Computed values

Crystal & Symmetry & Theory & Result \\
\hline
Hf₆CoBi₂ & P6̄2m & r2SCAN meta-GGA & average QTAIM atomic volume of Hf 18.2 Å^3; average QTAIM atomic volume of Co 20.5 Å^3; average QTAIM atomic volume of Bi 30.6 Å^3 \\
CaCO3 & Pnma & r2SCAN meta-GGA & average QTAIM atomic volume of Ca 12.0 Å^3; average QTAIM atomic volume of C 3.1 Å^3; average QTAIM atomic volume of O 15.7 Å^3 \\
SrLaMgNbO₆ & I4̄ & r2SCAN meta-GGA & average QTAIM atomic volume of Sr 15.8 Å^3; average QTAIM atomic volume of La 18.1 Å^3; average QTAIM atomic volume of Mg 4.4 Å^3; average QTAIM atomic volume of Nb 8.6 Å^3; average QTAIM atomic volume of O 13.2 Å^3 \\
ScAg₂Au & Pmmn & r2SCAN meta-GGA & average QTAIM atomic volume of Sc 10.8 Å^3; average QTAIM atomic volume of Ag 19.0 Å^3; average QTAIM atomic volume of Au 23.2 Å^3 \\